DFT results

Compound & Symmetry & Theory & Result \\
\hline
Ag1 Li5 & No. 189 & HSE & density of states within about 0.2 eV of the Fermi level 0.346 states/eV per atom; shear modulus (Hill average) 6.62 GPa; Young's modulus (Hill average) 17.89 GPa; elastic constant C11 28.89 GPa; elastic constant C12 19.43 GPa; elastic constant C13 10.60 GPa \\
IrPtAl2 & Cmmm & N12 & volume 13.8 Å³/atom \\